Calculated properties

formula	symmetry	method	remark	net magnetic moment [μB per atom]	experiment
SiSe	R3m	optB86b-vdW	-	0.00	-
Sr3Y2Si3	Pnma	r2SCAN	-	0.00	-
Cs2BaI4	C2	r2SCAN	-	0.00	-
Co2Cu3	R-3m	r2SCAN	the magnetic order is undecided	0.00	-
PtCu2P2	Cmmm	r²SCAN+rVV10	-	0.00	-
Co6PtAl	R-3m	r2SCAN	-	1.47	-
ZrReSi	Pnma	r2SCAN	-	0.00	-
Ru3As2	P-4m2	r²SCAN+rVV10	-	0.54	-
Ti3SiC	Cmcm	r2SCAN	-	0.00	-
Li8TeCl6	Fm-3m	r²SCAN+rVV10	-	0.00	-
TbInSiO5	C2/c	r²SCAN+rVV10	4f moments left out	0.00	-
W4H3	I-43d	r2SCAN	-	0.00	-
FeInHf2O6	Pca2_1	r²SCAN+U	-	0.00	-
Sr3Er2Ru12O36	P-3m1	r2SCAN	4f moments left out	0.00	-
Co2InAlO6	P-1	r²SCAN+U	-	0.00	-
CuNiGa2S4	Pc	r²SCAN+rVV10	-	0.00	-
Zn2SnO3(CO3)	P1	r²SCAN+rVV10	-	0.00	-
SrBeGe	P6_3/mmc	r2SCAN	-	0.00	-
Sr2MgIn2N4	C2/c	r2SCAN	-	0.00	-
Fe3O4	Ama2	r²SCAN+U	-	0.00	Fe3O4 (spinel, Fd-3m): saturation moment per atom = 0.6 μB (from saturation magnetisation)
thortveitite (Sc2Si2O7)	C2/m	r2SCAN	-	0.00	-
LiFeCo2	P4/mmm	r2SCAN	-	1.52	-
Sn2VO6	Pnnm	r²SCAN+U+rVV10	the magnetic order is undecided	0.11	-
CrGe3	P6/mmm	r2SCAN	-	0.00	-
Pt2O3	Cmmm	r2SCAN	-	0.00	-
Al2Ti3O5	P-1	r²SCAN+U	the magnetic order is undecided	0.12	-
FeIrGa	Imm2	r²SCAN+rVV10	-	1.13	-
LaAgMgSe3	P-1	r²SCAN+rVV10	-	0.00	-
BaCu2O2	I4_1/amd	r²SCANh	-	0.00	-
Ni2Sb2Se5	P6_3/mmc	r²SCAN+rVV10	-	0.00	-
Sr7Ga4TiTa4O24	R3	r2SCAN	-	0.00	-
Ga4Bi3Sb	P-43m	r²SCAN+rVV10	-	0.00	-